| Crystal | Symmetry | Theory | Remark | Result |
|---|---|---|---|---|
| trigonal HgLaO$_{6}$I | #149 | r2SCAN | - | hole mass (harmonic mean over directions) 3.562 m_e |
| InCdBiBr5Cl | P1 | r2SCAN+SOC | - | hole mass (harmonic mean over directions) 0.703 m_e; energy of mixing from InCdBiCl6 and InCdBiBr6 in the P312 structure 0.024 meV/atom |
| rhombohedral Cu$_{3}$K$_{2}$RbP$_{2}$ | #166 | PBEsol | - | hole mass (harmonic mean over directions) 0.770 m_e; shear modulus (Hill average) 15.22 GPa; Young's modulus (Hill average) 39.02 GPa; elastic constant C11 49.42 GPa; elastic constant C12 14.21 GPa; elastic constant C13 21.88 GPa |
| trigonal ZrSiC$_{2}$ | #156 | TASK | doubtful | hole mass (harmonic mean over directions) 0.320 m_e |
| trigonal CaSr$_{2}$Se$_{3}$ | #164 | HLE17 | - | hole mass (harmonic mean over directions) 0.555 m_e |
| monoclinic AuLaBaTe$_{3}$ | #11 | r2SCAN | doubtful: this method may have relaxed the cell to another structure than the given one | hole mass (harmonic mean over directions) 0.453 m_e |
| cubic Li$_{6}$NO$_{5}$I | #216 | vdW-DF2 | doubtful | hole mass (harmonic mean over directions) 3.128 m_e |
| tetragonal HgMgSiGeP$_{4}$ | #82 | AM05 | - | hole mass (harmonic mean over directions) 0.251 m_e; energy of mixing from MgHgSi2P4 and MgHgGe2P4 in the I-4 structure 0.559 meV/atom |
| monoclinic CdSr$_{2}$O$_{2}$Br$_{2}$ | #12 | r2SCAN | doubtful: two programs disagree under PBEsol | hole mass (harmonic mean over directions) 2.151 m_e |
| triclinic InZnAgTe$_{2}$Se | #1 | r2SCAN+D4+SOC | - | hole mass (harmonic mean over directions) 0.146 m_e |
| Cd2Zn4S3Se3 | P3m1 | LDA | - | hole mass (harmonic mean over directions) 0.303 m_e |
| monoclinic AgCu$_{2}$C$_{3}$N$_{3}$S$_{3}$ | #8 | r2SCAN | - | hole mass (harmonic mean over directions) 0.753 m_e; highest zone-centre vibration of the computed cell 2202 cm⁻¹; energy of mixing from CuCNS and AgCNS in the R3m structure 2.604 meV/atom |